According to RPBE//rev-vdW-DF2, the reaction SiH(CH3)2* → SiHCH3* + CH3* on Mo(110) (remark: not checked against measurements) has a ΔE_rxn (species adsorbed separately) of -0.55 eV.

At the RPBE//rev-vdW-DF2 level, the reaction Ru(acac)* + O* → Ru* + CH3C(O)2CHC(CH3)O* on Ru(0001) (acac: acetylacetonate) (remark: this method puts whole depositions too far uphill) shows a ΔE_rxn (species adsorbed separately) of 1.66 eV.